Calculated properties

Calculations on the etch step (*Si)2GeCl2 + Cl(g) → (*Si)GeCl3 + *Si• (Cl• breaking the Ge-Si back bond, from the Ge side; once the site has reacted with 1 Cl2) on Si0.5Ge0.5(100)-(2×1) with its dimer atoms each bearing one Cl (Ge site with initial d(Ge–Cl) = 2.14, 2.24 Å and d(Ge–Si) = 2.37, 2.46 Å, 1.22 nm² supercell) with RPBE//r2SCAN+rVV10 (remark: not checked against measurements; includes the strain of a crowded layer; its electronic state is in doubt; one random arrangement of the alloy; without the halogen atom's spin-orbit coupling) yield a ΔE (separated reactants → product, best site) of -1.60 eV. Calculations on the etch step (*N)2TiF2 + HF(g) → (*N)TiF3 + *NH (HF breaking the Ti-N back bond; once the site has reacted with 1 HF; Ti in place of the reacting Si atom; the site also has a dative bond to *NH2) on NH2/NH-terminated β-Si3N4(0001) (6.0 NH2/nm², 6.0 NH/nm²) (simulation cell of 1.50 nm²) with RPBE//r2SCAN+rVV10 (remark: not checked against measurements; other bonds change too) yield a reaction energy ΔE at the best site identified (product minus isolated reactants) of -1.41 eV. Calculations on the reaction SiF4(g) → SiF3* + F* (dissociative adsorption; SiF3 goes to the C atom and F to the Si atom) at an atom of a step's edge and a top atom bonded to it (bare Si and bare C) on otherwise H-terminated 4H-SiC(000-1) with bilayer steps (A = 2.62 nm² per surface cell) with ωB97M-V//r2SCAN+rVV10 (remark: not checked against measurements) yield a reaction energy ΔE, separated reactants → product of -3.65 eV. Calculations on the reaction cod* → cyclo[CH2CH2CHCHCH2CHCHCH]* + H* on Al/Ir-terminated IrAl(110) (cod: 1,5-cyclooctadiene) with r2SCAN+rVV10//rev-vdW-DF2 (remark: not checked against measurements) yield a ΔE of reaction with adsorbates at infinite separation of -0.10 eV. With RPBE//rev-vdW-DF2, we obtain for the surface reaction Co(CO)3(NO)_ads → Co(CO)3_ads + NO_ads over Co(0001) (remark: this method puts whole depositions too far uphill; a ligand is bound by another atom than usual) a ΔE of reaction with adsorbates at infinite separation of -0.29 eV. With r2SCAN+rVV10//rev-vdW-DF2, we obtain for Al(CH3CH(CH2)CH3)(CH3)* decomposition to Al(CH3CH(CH2)CH3)* and CH3* on aluminum-terminated Al3Ti(110) (remark: this method puts whole depositions too far uphill) a ΔE of reaction with adsorbates at infinite separation of 0.07 eV. With RPBE//r2SCAN+rVV10, we obtain for the reaction O-H* + O-Hf(NEt2)3* → (O)2Hf(NEt2)2* + HNEt2 (later ligand exchange; following O-H* + Hf(NEt2)4 → O-Hf(NEt2)3* + HNEt2; the grafted Hf is bonded to two O of the surface) on hydroxylated monoclinic HfO2(-111) with 2.3 terminal and 2.3 bridging OH/nm² (A = 1.31 nm² per surface cell) (remark: not checked against measurements) an E_rxn to fully separated products of -0.57 eV, a reaction energy to the separated products at the best site found of -1.48 eV, a ΔE_rxn (adsorbed products, before desorption) of -0.17 eV and an E_des (product) of -0.40 eV. With r2SCAN+rVV10//rev-vdW-DF2, we obtain for SiCl2N(C(CH3)(NCH3))(CH3)* → SiClN(C(CH3)(NCH3))(CH3)* + Cl* on the Si-terminated IrSi(011) surface (b < a < c) (remark: not checked against measurements) a ΔE of reaction with adsorbates at infinite separation of -0.85 eV. With RPBE//r2SCAN+rVV10, we obtain for the etch step *AlF + *F → AlF2(g) (the Al is an adatom, and takes F from the terrace) on RuAl(110) with 9.0 F per nm² on the terrace (surface area of 1.00 nm² per cell) (remark: not checked against measurements; its electronic state is in doubt; r2SCAN+rVV10's magnetism here may be an artefact) a surface reaction energy before product desorption of -0.44 eV. Calculations on the surface reaction C2H5_ads → C2H4_ads + H_ads on Al3Sc(111), Al/Sc termination with rev-vdW-DF2 (remark: not checked against measurements) yield a ΔE of reaction with adsorbates at infinite separation of 0.00 eV. With RPBE//rev-vdW-DF2, we obtain for the surface reaction MoN(CO)_ads → MoN_ads + CO_ads over Mo(110) (remark: this method puts whole depositions too far uphill) a ΔE of reaction with adsorbates at infinite separation of 0.62 eV. Calculations on the surface reaction CH3CHCH2_ads → CH3CCH2_ads + H_ads on TiN(100), N/Ti termination with RPBE//rev-vdW-DF2 (remark: not checked against measurements) yield a ΔE of reaction with adsorbates at infinite separation of 0.93 eV. With RPBE//rev-vdW-DF2, we obtain for the surface reaction SiF2N(CH3)2_ads → SiFN(CH3)2_ads + F_ads on NiSi(111), Ni/Si termination (remark: not checked against measurements; the surface itself rearranges) a ΔE of reaction with adsorbates at infinite separation of -0.12 eV. With RPBE//rev-vdW-DF2, we obtain for the reaction Mo((CH3)3CN)2(N(CH3)2)* → Mo((CH3)3CN)(N(CH3)2)* + (CH3)3CN* on Si-terminated hexagonal MoSi2(10-11) (remark: this method puts whole depositions too far uphill) a ΔE of reaction with adsorbates at infinite separation of 0.21 eV. With rev-vdW-DF2, we obtain for CH2CHCH* → CH2CHC* + H* on Rh(111) (remark: not checked against measurements) a ΔE of reaction with adsorbates at infinite separation of -0.22 eV. Calculations on dissociation of adsorbed SiICH3 into SiCH3* and I* on Si-terminated t-WSi2(112) (tetragonal) with r2SCAN+rVV10//rev-vdW-DF2 (remark: not checked against measurements) yield a ΔE of reaction with adsorbates at infinite separation of -0.34 eV. With RPBE//rev-vdW-DF2, we obtain for the reaction cyclo[C(CH2)CHCHCHCH]* → cyclo[C(CH)CHCHCHCH]* + H* on Si-terminated PtSi(011) (axes b < a < c) (remark: not checked against measurements) a ΔE of reaction with adsorbates at infinite separation of 0.42 eV. Calculations on the step Zn(acac)_ad → Zn_ad + acac_ad on the Ni(111) slab (acac: acetylacetonate) with optB88-vdW//rev-vdW-DF2 (remark: this method puts whole depositions too far uphill) yield a ΔE of reaction with adsorbates at infinite separation of 0.18 eV. Calculations on the elementary step CH3NC* + O* → CH2NC* + OH* on Cu(111) with rev-vdW-DF2 (remark: not checked against measurements) yield a ΔE of reaction with adsorbates at infinite separation of 0.24 eV. Calculations on splitting of chemisorbed SiFCH3 into adsorbed SiCH3 and a fluorine adatom on Si-terminated Mo3Si(110) with rev-vdW-DF2 (remark: not checked against measurements) yield a ΔE of reaction with adsorbates at infinite separation of -0.06 eV. With ωB97M-V//r2SCAN+rVV10, we obtain for the reaction O-H* + ZrCp(NMe2)3 → O-Zr(NMe2)3* + CpH (ZrCp(NMe2)3 = (cyclopentadienyl)tris(dimethylamido)zirconium) on a-SiO2 with an OH site density of 4.1 sites/nm² (A = 1.45 nm² per cell) (remark: not checked against measurements; includes a surface proton's move; one patch of a glass that a learned potential made; the slab has a lower form) a reaction energy to the adsorbed products, relative to the separated reactants of -1.19 eV, a ΔE_rxn (separated reactants → separated products) of -0.72 eV and a byproduct desorption energy, E_des of 0.47 eV. With r2SCAN+rVV10, we obtain for the reaction Si-H* + PH2(tBu) → Si-PH(tBu)* + H2 (PH2(tBu) = (tert-butyl)phosphine) on Si(110), with one H on each top Si atom (1.25 nm² cell) (remark: not checked against measurements) a reaction energy to the adsorbed products, relative to the separated reactants of -0.27 eV, a ΔE_rxn (separated reactants → separated products) of -0.22 eV and a byproduct desorption energy, E_des of 0.05 eV. With r2SCAN+rVV10, we obtain for the reaction Si-O + H2 → Si-H + H-O of one molecule with one Si-O bond in amorphous HfSiO4 (at one 1.61 Å bond picked as typical, with the attacked Si bonded to 4 O, and the leaving O to 2 Si at an angle of 136° to the bond) (remark: this method missed its lab check on reaction energies; a learned potential made the glass; other bonds change too; the search is unsure in glasses with a metal; the attacked bond doesn't fully break) a reaction energy relative to the gas-phase molecule and the pristine glass (negative = exothermic) of 1.80 eV. Calculations on the reaction O-H* + HfCl4 → O-HfCl3* + HCl at a full inhibitor layer of aniline (bound by aniline + OH* → C6H6N* + H2O; 2.7 per nm²), less one molecule per cell, on amorphous MoO3 with 4.1 OH per nm² (a model of molybdenum's native oxide) (1.46 nm² cell) with optB88-vdW//r2SCAN+rVV10 (remark: not checked against measurements; a structure isn't fully relaxed; one patch of a glass that a learned potential made) yield a ΔE_rxn (separated reactants → separated products) of -0.74 eV. Calculations on the reaction MoCl4* → MoCl3* + Cl* (further dissociation; following MoCl5 → MoCl4* + Cl*; the grafted Mo is bonded to one Ru of the surface) on bare Ru(0001) (1.01 nm² cell) with r2SCAN+rVV10 (remark: not checked against measurements) yield a ΔE_r to the product at the lowest-energy site found of 0.31 eV. With r2SCAN+rVV10//rev-vdW-DF2, we obtain for the reaction SiClOH* → SiOH* + Cl* on Ru/Si-terminated CsCl-type RuSi(110) (remark: not checked against measurements) a ΔE of reaction with adsorbates at infinite separation of 0.43 eV. With rev-vdW-DF2, we obtain for CH2CH(CH)O* → CHCH(CH)O* + H* on Ir(211) (remark: not checked against measurements) a ΔE of reaction with adsorbates at infinite separation of -0.41 eV. Calculations on the reaction [C4H10O3P]H* + Hf(NMe2)4 → [C4H10O3P]Hf(NMe2)3* + HNMe2 (Hf(NMe2)4 = tetrakis(dimethylamido)hafnium) at a full inhibitor layer of butylphosphonic acid (bound by BuPO3H2 + OH* → PC4H10O3* + H2O; 3.4 per nm²) on a-TiO2 with an OH site density of 4.1 sites/nm² (A = 1.46 nm² per cell) with rev-vdW-DF2//r2SCAN+rVV10 (remark: not checked against measurements; one patch of a glass that a learned potential made) yield a reaction energy to the adsorbed products, relative to the separated reactants of -1.74 eV. Calculations on the dissociation of adsorbed Co(CO)3(NO) into adsorbed Co(CO)3 and NO on the Si-terminated CoSi2(111) surface with RPBE//rev-vdW-DF2 (remark: this method puts whole depositions too far uphill) yield a ΔE of reaction with adsorbates at infinite separation of -0.56 eV. Calculations on SiBrI2* → SiBrI* + I* on C49 TiSi2(021) (Si-terminated, a < c < b setting) with rev-vdW-DF2 (remark: not checked against measurements; the surface itself rearranges; an adsorbate has partly split) yield a ΔE of reaction with adsorbates at infinite separation of -0.56 eV. Calculations on the reaction [C2F3O2]* + Mo(CO)6 → [C2F3O2]Mo(CO)5* + CO at a full inhibitor layer of CF3COOH (bound by CF3COOH + OH* → C2O2F3* + H2O; 3.6 per nm²) on a-Al2O3 with an OH site density of 7.2 sites/nm² (A = 1.11 nm² per cell) with ωB97M-V//r2SCAN+rVV10 (remark: not checked against measurements; one patch of a glass that a learned potential made; the separated products may be too high; the slab has a lower form) yield a ΔE_rxn (separated reactants → separated products) of 0.51 eV. With rev-vdW-DF2//r2SCAN+rVV10, we obtain for the reaction Mo(CO)6 → Mo(CO)6* (between the inhibitors) at a full inhibitor layer of butyl(dimethylamino)dimethylsilane (bound by SiMe2(nBu)(NMe2) → SiC8H20N* + ½ H2; 2.0 per nm²) on bare W(110) (1.48 nm² cell) (remark: not checked against measurements; the inhibitors move aside, over an unknown barrier) a reaction energy to the adsorbed products, relative to the separated reactants of -2.93 eV.